Calculated properties

| Compound | Symmetry | System | Theory | Remark | Surface energy [J/m2] |
|---|---|---|---|---|---|
| Co1 Pt2 | I4/mmm | (110) surface, 3.8-Å-thick slab | PET-OMat-S (machine-learned potential) | - | 2.11 |
| L21 ScPd2Ga | - | (110) surface, 6.7-Å-thick slab | SevenNet-l3i5 (machine-learned potential) | - | 0.96 |
| In3 Sc2 | P4/m | (100) surface, 3.5-Å-thick slab | HISS | doubtful: it includes the strain energy of another functional's geometry | 1.15 |
| Al1 B1 Ta1 | Cmcm | (001) surface, 7.7-Å-thick slab | DFT (r2SCAN) | - | 2.58 |
| Pt1 Ru1 Sc1 Sn1 | I-4m2 | (100) surface, 4.3-Å-thick slab | HISS | doubtful: it includes the strain energy of another functional's geometry | 1.68 |
| C1 Mg1 N2 | I-42d | (110) surface, 6.3-Å-thick slab | vdW-DF2 | doubtful: it includes the strain energy of another functional's geometry | 0.53 |
| Cd2 S2 Te1 Zn1 | Imm2 | (010) surface, 8.4-Å-thick slab | SG4 | doubtful: it includes the strain energy of another functional's geometry | 0.32 |
| Sc6S5 | C2/m | (110) surface, 10.3 Å film | DFT (r2SCAN) | - | 1.22 |
| Pt2 Ru1 Sc3 | P-3m1 | (10-10) surface, 3.9-Å-thick slab | r²SCAN+SOC | doubtful: it includes the strain energy of another functional's geometry | 1.78 |
| Al1 Cu2 Ni1 | R3m | (11-20) surface, 7.9-Å-thick slab | PET-OMat-S (machine-learned potential) | - | 1.52 |
| La1 O1 | I-43m | (001) surface, 11.1-Å-thick slab | DFT (r2SCAN) | - | 0.61 |
| Cu7 Pt3 | C2/m | (010) surface, 3.7-Å-thick slab | PET-OMat-S (machine-learned potential) | - | 1.70 |
| Ag1 Ga1 Sc1 | P6_3/mmc | (11-20) surface, 6.7-Å-thick slab | PET-MAD-S 1.6 (machine-learned potential) | - | 1.53 |
| Hf2CuGe | P21/m | (100) surface, 9.9 Å film | HSEsol | doubtful: it includes the strain energy of another functional's geometry | 1.86 |
| Ba1 Ga1 Zn3 | I4mm | (100) surface, 4.5-Å-thick slab | r²SCAN+D3(BJ)-ATM+SOC | - | 0.92 |
| Ca1 Hf1 Ni2 | P4/mmm | (110) surface, 6.8-Å-thick slab | PET-OMat-S (machine-learned potential) | - | 1.04 |